Hf2Mn3Ga [#166], at 5 GPa | GGA-PBEsol | D(E) averaged from about 0.2 eV below to about 0.2 eV above EF 0.929 states/eV per atom